Computed values

Compound  Symmetry  Case  Method  Remark  Result
Te2As2S  R-3m  -  BEEF-vdW  -  hole mass (harmonic mean over directions) 0.387 m_e; shear modulus (Hill average) 17.83 GPa; Young's modulus (Hill average) 43.56 GPa; elastic constant C11 90.45 GPa; elastic constant C12 18.06 GPa
Ag2InGaO4  R-3m  1 + 1 superlattice  r2SCAN+D3(BJ)  -  hole mass (harmonic mean over directions) 0.789 m_e
Mg2ZnCd3S2Se4  P1  -  r2SCAN+SOC  -  hole mass (harmonic mean over directions) 0.486 m_e
Mg2Zn3CdSe4Te2  P1  -  vdW-DF-cx  doubtful  hole mass (harmonic mean over directions) 0.302 m_e
AgInSe2O8  C2/m  -  r²SCAN  doubtful  hole mass (harmonic mean over directions) 3.275 m_e
Tl2MnSnSe4  I-42m  -  GGA-PBEsol  -  hole mass (harmonic mean over directions) 0.557 m_e; shear modulus (Hill average) 14.09 GPa; Young's modulus (Hill average) 36.61 GPa; highest zone-centre vibration of the computed cell 242.8 cm⁻¹; Poisson's ratio (Hill average) 0.299; longitudinal speed of sound in a polycrystal 2.628 km/s
Ba2Sr2As2O  I4/mmm  -  GGA-PBEsol  -  hole mass (harmonic mean over directions) 0.227 m_e; shear modulus (Hill average) 29.87 GPa; Young's modulus (Hill average) 74.16 GPa; elastic constant C11 101.4 GPa; elastic constant C12 24.59 GPa
TlCdPCl6  P312  -  r²SCAN  -  hole mass (harmonic mean over directions) 1.149 m_e
KZnHgAlS4  C2  -  GGA-PBEsol  -  hole mass (harmonic mean over directions) 1.507 m_e; highest zone-centre vibration of the computed cell 453.6 cm⁻¹
CaInSiH  P3m1  -  GGA-PBEsol  doubtful: the gap is so narrow that the bands may be inverted  hole mass (harmonic mean over directions) 0.354 m_e
Ra2TlTaO6  Fm-3m  -  r2SCAN-L  doubtful  hole mass (harmonic mean over directions) 0.844 m_e
Mn2Pb3Se2Te3  R3m  -  r2SCAN+rVV10  not the ground state  hole mass (harmonic mean over directions) 0.131 m_e; largest spin moment on one atom 4.638 μB
Li2MgCl4  Cmmm  -  PBEsol+D3(BJ)  doubtful  hole mass (harmonic mean over directions) 1.478 m_e
PtHgF6  R-3  -  GGA-PBEsol  doubtful: two programs disagree under PBEsol  hole mass (harmonic mean over directions) 3.099 m_e
Al4AsSb3  R3m  -  GGA-PBEsol  -  hole mass (harmonic mean over directions) 0.184 m_e; shear modulus (Hill average) 30.61 GPa; Young's modulus (Hill average) 77.86 GPa; elastic constant C11 102.2 GPa; elastic constant C12 35.80 GPa
KLi2F3  Immm  -  MS1  doubtful  hole mass (harmonic mean over directions) 2.476 m_e